Computed values

* HfTi₃N (Pmn2₁, No. 31): r2SCAN meta-GGA density 7.18 g/cm³, energy above competing phases 53 meV/atom, cohesive energy 5.88 eV/atom, states at Fermi level 0.59 per eV per atom
* MgZrN₂ (I4₁/amd, No. 141): a fit to the RPA's screening (on r2SCAN's bands) inverse range of the screening 1.42 Å⁻¹
* ScHf₄NbSi₄ (P4/m, No. 83): r2SCAN meta-GGA bulk modulus 148 GPa
* Th₂Al (I4/mcm, No. 140): r2SCAN+rVV10 bulk modulus 71 GPa
* MgPd₁₄Sn (P4/mmm, No. 123): r2SCAN meta-GGA shear modulus 47 GPa, Young's modulus 128 GPa
* AgPS (I-4): r2SCAN+rVV10 density 4.13 g/cm³, energy above competing phases 78 meV/atom, cohesive energy 3.37 eV/atom
* Ba2BiInO6 (Fm-3m): r2SCAN meta-GGA formation energy -2.14 eV per atom
* K₂SrZn₂O₄ (Pnna, No. 52): r2SCAN meta-GGA volume 16.0 Å³ per atom